DFT results

compound, system, theory, remark, isotropic ⁶⁹Ga hyperfine coupling a [MHz], axial ⁶⁹Ga hyperfine coupling b (A∥ = a + 2b) [MHz]
beta-gallium sesquioxide, "Be substitutional on Ga neighboring a Cl substitutional on O (Be_Ga–Cl_O), charge +1, spin 1/2, on the Ga site with 4 O at a mean 1.84 Å and the O site with 3 Ga at a mean 1.91 Å, about C1 symmetry, nucleus: Ga with 4 O at 1.81 to 1.89 Å, 3.16 Å from the atom with the most spin", DD-PBE0 on HSE06 geometries, the isotropic part lacks core polarization, -33.6, 0.59